{"compound": "LaAgPb", "space_group": "P6_3mc, #186", "method": "GGA-PBEsol", "density of states within about 0.2 eV of the Fermi energy [states/eV per atom]": 0.194}
{"compound": "Cu2SnTe3", "space_group": "Imm2, #44", "system": "at a pressure of 6 GPa", "method": "GGA-PBEsol", "density of states within about 0.2 eV of the Fermi energy [states/eV per atom]": 0.108}
{"compound": "PtAg3", "space_group": "P4/mmm, #123", "method": "DFT-LDA", "density of states within about 0.2 eV of the Fermi energy [states/eV per atom]": 0.404, "mean Fermi velocity ⟨vF⟩ [10⁵ m/s]": 7.951}
{"compound": "Fe5Ga", "space_group": "C2/m, #12", "method": "PBEsol+SOC", "density of states within about 0.2 eV of the Fermi energy [states/eV per atom]": 0.603, "largest atomic spin magnetic moment [μ_B]": 2.326, "maximum absolute m_orb over all atomic sites [μ_B]": 0.061}
{"compound": "ZrNiSi", "space_group": "Imma", "method": "GGA-PBEsol", "density of states within about 0.2 eV of the Fermi energy [states/eV per atom]": 0.925, "Voigt–Reuss–Hill shear modulus [GPa]": 103.8, "isotropic Young's modulus in the Voigt–Reuss–Hill (VRH) scheme [GPa]": 261.4, "direction-averaged Drude plasma frequency [eV]": 3.011, "direction-averaged resistivity scaling figure of merit (ρ0λ) [10⁻¹⁶ Ω m²]": 15.31, "Poisson's ratio (Hill)": 0.260}
{"compound": "SrAg2Sn2", "space_group": "I4/mmm", "method": "HSE", "density of states within about 0.2 eV of the Fermi energy [states/eV per atom]": 0.308}
{"compound": "AuAgIn2O4", "space_group": "P-6m2, #187", "system": "at a pressure of 4 GPa", "method": "r2SCAN+SOC", "density of states within about 0.2 eV of the Fermi energy [states/eV per atom]": 0.102}
{"compound": "TiAu5", "space_group": "P-62m, #189", "method": "revTPSS", "remark": "doubtful: the average over energy may be far from the value at the Fermi level itself, and can even change the other way", "density of states within about 0.2 eV of the Fermi energy [states/eV per atom]": 0.638}
{"compound": "HfVGa", "space_group": "P4/nmm", "method": "GGA-PBEsol", "density of states within about 0.2 eV of the Fermi energy [states/eV per atom]": 0.859, "direction-averaged Drude plasma frequency [eV]": 4.371, "basal-plane Drude plasma energy ħω_p [eV]": 4.872, "bare c-axis plasma frequency ωp,c [eV]": 3.140, "direction-averaged resistivity scaling figure of merit (ρ0λ) [10⁻¹⁶ Ω m²]": 10.13, "ab-plane ρ × λ [10⁻¹⁶ Ω m²]": 8.248}
{"compound": "Y2Ag3", "space_group": "I4/mmm, #139", "system": "in the Sc2Ag3 lattice", "method": "GGA-PBEsol", "density of states within about 0.2 eV of the Fermi energy [states/eV per atom]": 0.620, "direction-averaged Drude plasma frequency [eV]": 4.498, "basal-plane Drude plasma energy ħω_p [eV]": 4.721, "bare c-axis plasma frequency ωp,c [eV]": 4.014, "direction-averaged resistivity scaling figure of merit (ρ0λ) [10⁻¹⁶ Ω m²]": 12.00, "ab-plane ρ × λ [10⁻¹⁶ Ω m²]": 11.39}
{"compound": "InGa3P2Sb2", "space_group": "Pm", "system": "-4.5% uniaxial strain along [100]", "method": "r2SCAN+SOC", "density of states within about 0.2 eV of the Fermi energy [states/eV per atom]": 0.040, "strain energy [meV atom⁻¹]": 21.34, "uniaxial stress σ (positive in tension) [GPa]": -6.028}
{"compound": "TaMoIr2", "space_group": "Cmmm, #65", "method": "r²SCAN", "density of states within about 0.2 eV of the Fermi energy [states/eV per atom]": 0.705, "mean Fermi velocity ⟨vF⟩ [10⁵ m/s]": 5.449}
{"compound": "La2AuZnSi2", "space_group": "P-6m2, #187", "method": "AM05", "density of states within about 0.2 eV of the Fermi energy [states/eV per atom]": 0.852}
{"compound": "Sc2HfAlC", "space_group": "P4/mmm, #123", "method": "MS1", "density of states within about 0.2 eV of the Fermi energy [states/eV per atom]": 0.374}
{"compound": "Y2Hf2GeSi", "space_group": "P4mm, #99", "system": "in the Y2Ti2GeSi lattice", "method": "AM05", "density of states within about 0.2 eV of the Fermi energy [states/eV per atom]": 0.842}
{"compound": "C40 niobium disilicide", "space_group": "P6_422, #181", "method": "LDA (VWN)", "density of states within about 0.2 eV of the Fermi energy [states/eV per atom]": 0.380}